Calculated properties

Q: What does PBEsol give for the monoclinic SnSiO4 (010) surface (P21/c) (6.8 Å film)?
A: The ionization potential is 7.9 eV.

Q: What does PBE give for the orthorhombic SrF2 (010) surface (Pnma) (3.8 Å film)?
A: The ionization potential is 8.4 eV.
In the lab, SrF2 (Fm-3m) shows an ionisation energy of 10.96 eV (printed as work function, counted from valence band top).